| Formula | Space group | Case | Functional | Result |
|---|---|---|---|---|
| half-Heusler ZrNiGe | F-43m | (110) surface, 8.2 Å film | hybrid DFT (HSE06) | calculated direct band gap 0.500 eV |
| Ga₆InP₃As₄ | Cm | - | hybrid DFT (HSE06) | calculated largest gap near EF 1.470 eV; calculated HOMO-LUMO energy gap ΔEHL 1.470 eV |
| Ir₃Mn | Pm3̄m | (111) slab, 8.7 Å thick layer | DFT (PBEsol) | surface energy γ 2.69 J/m2 |
| Zn₂Rh₃Mo | P4/mmm | (101) slab, 10.9 Å thick layer | DFT-LDA | work function φ 4.61 eV |
| TaW3Nb | Fmm2 | - | DFT (r2SCAN) | unit cell dimension a 3.206 Å; cell length b 4.558 Å; c-axis length 22.70 Å; mass density 16.53 g cm⁻³; ⟨dNN⟩ 2.754 Å; average distance between Nb and its 8 nearest neighbours 2.794 Å |
| Cu₂Ag₅ | C2/m | (100) slab, 4.7 Å thick layer | DFT (PBEsol) | work function φ 4.49 eV |
| Zr₂HfC₂N | P3m1 | neutral interstitial O, cell size N_atoms = 24 | DFT (r2SCAN) | density of electronic states g(E) within roughly 0.4 eV on either side of the Fermi level 0.143 states/eV per atom |
| In5Al2As4Sb3 | Cm | neutral As-on-Sb antisite (next to 4 In), 28-atom cell, from the pure elements | DFT (r2SCAN) | formation energy E_f -0.39 eV |
| RhTa | P4/nmm | neutral vacant Ta site, 32-atom cell, Rh-rich growth conditions | DFT (PBEsol) | formation energy E_f 2.65 eV |
| VTiSrO₅ | C2/c | neutral Ti-on-vanadium antisite defect, cell size N_atoms = 32 | SOGGA | density of electronic states g(E) within roughly 0.4 eV on either side of the Fermi level 0.311 states/eV per atom; degree of spin polarisation around EF 62.47 %; net magnetic moment of the simulation cell (spin only) 2.992 μB; maximum site-projected spin moment 0.708 μB |
| AgScFr₂Cl₆ | I4/mmm | - | hybrid DFT (HSE06) | calculated largest gap near EF 4.930 eV; calculated HOMO-LUMO energy gap ΔEHL 4.930 eV |
| CoPt2Pd | R-3m | (11-20) surface, 5.4 Å film | HSE12 | density of electronic states g(E) within roughly 0.2 eV on either side of the Fermi level 0.182 states/eV per atom; degree of spin polarisation around EF -9.75 %; maximum site-projected spin moment 2.534 μB |